Computed values

## Te [Pm-3m], (111) surface, 9.1 Å film
HSE06 hybrid DFT results
calculated E_g: 0.00 eV
observed: bulk Te (hexagonal): band gap 0.32 eV (300 K, direct)

## Sr3PdSn3Bi2 [P-62m], (10-10) surface, 7.1 Å film
WC results
calculated E_g: 0.00 eV

## tetragonal BaIr₂GaSn intermetallic [P4/nmm], (100) slab, 6.6 Å film
HSE06 hybrid DFT results
calculated E_g: 0.00 eV

## tetragonal Nb₅Ga₃ intermetallic [I4/mcm], (101) slab, 11.3 Å film
HSE06 hybrid DFT results
calculated E_g: 0.00 eV
observed: bulk Nb5Ga3 (tetragonal, I4/mcm): band gap 0 eV (a metal, no gap)

## tetragonal RuIr₂NiAl₄ intermetallic [P4mm], (110) slab, 6.3 Å film
SOGGA results
calculated E_g: 0.00 eV

## orthorhombic Nb₄VW₃ intermetallic [Cmmm]
HSE06 hybrid DFT results
calculated E_g: 0.00 eV

## tetragonal Ba₂SrFeO₆ (barium strontium iron oxide) [I4/m]
r2SCAN meta-GGA results
remark: doubtful
calculated E_g: 0.00 eV

## monoclinic Hf₂ZrTaS₈ (hafnium zirconium tantalum sulfide) [C2/m], 2D slab, 2 layers
HISS+SOC results
calculated E_g: 0.00 eV

## orthorhombic BaCaSn intermetallic [Pnma], (001) slab, 4.8 Å film
HSE06 hybrid DFT results
calculated E_g: 0.72 eV

## tetragonal YNbSi (yttrium niobium silicide) [I4/mmm], (100) slab, 7.9 Å film
vdW-DF2 results
calculated E_g: 0.00 eV

## tetragonal GaAl₂P₂Sb [I4̄m2], (100) slab, 6.0 Å film
WC results
calculated E_g: 0.00 eV

## trigonal NaTl₂CrCl₆ (sodium thallium chromium chloride) [P3̄m1], (112̄0) slab, 6.9 Å film
r2SCAN meta-GGA results
calculated E_g: 2.56 eV

## Zr4S7Se [Cm], sheet, 3 layers
r2SCAN+D3(BJ) results
calculated E_g: 1.27 eV

## triclinic NbPt₇ intermetallic [P1̄]
GGA-PBEsol results
calculated E_g: 0.00 eV

## rhombohedral CoNi₂Zn intermetallic [R3̄m], (112̄0) slab, 6.3 Å film
HSE06 hybrid DFT results
calculated E_g: 0.00 eV

## Ti5Ru3 [P4/mmm]
HISS results
calculated E_g: 0.00 eV